DFT results

Compound	Space group	Method	Result
monoclinic K2PuO3	C2/m	DFT-r2SCAN	nearest neighbours (Pu–O) 2.27 Å; nearest neighbours (K–O) 2.60 Å
orthorhombic NiB	Pnma	DFT-r2SCAN	nearest neighbours (B–B) 1.78 Å; nearest neighbours (Ni–B) 2.12 Å
CsK2CuS2	Pnnm	r2SCAN+rVV10	nearest neighbours (Cu–S) 2.11 Å; nearest neighbours (K–S) 3.08 Å; nearest neighbours (Cs–S) 3.61 Å
tetragonal Fe4Pt5Al	P4/mmm	DFT-r2SCAN	nearest neighbours (Pt–Al) 2.61 Å; nearest neighbours (Fe–Pt) 2.68 Å
Li7RhO6	R3	DFT-r2SCAN	nearest neighbours (Li–O) 1.86 Å; nearest neighbours (Rh–O) 1.96 Å
tetragonal CaIr2Sb2	P4/nmm	DFT-r2SCAN	nearest neighbours (Ir–Sb) 2.57 Å; nearest neighbours (Ca–Sb) 3.35 Å
BaRhSbF	P4/nmm	DFT-r2SCAN	nearest neighbours (Rh–Sb) 2.60 Å; nearest neighbours (Ba–F) 2.65 Å
orthorhombic KCu2VS4	Ama2	DFT-r2SCAN	nearest neighbours (V–S) 2.15 Å; nearest neighbours (Cu–S) 2.27 Å; nearest neighbours (K–S) 3.33 Å
K3ErY2Se6	C2/m	r2SCAN+rVV10	nearest neighbours (Er–Se) 2.85 Å; nearest neighbours (Y–Se) 2.88 Å; nearest neighbours (K–Se) 3.26 Å
VW7	R-3m	DFT-r2SCAN	nearest neighbours (V–W) 2.71 Å
V3(P2O7)2	P-1	r2SCAN+U+rVV10	nearest neighbours (P–O) 1.46 Å; nearest neighbours (V–O) 1.85 Å
tetragonal Cs2AsOF5	I4mm	DFT-r2SCAN	nearest neighbours (As–O) 1.66 Å; nearest neighbours (As–F) 1.81 Å; nearest neighbours (Cs–O) 3.17 Å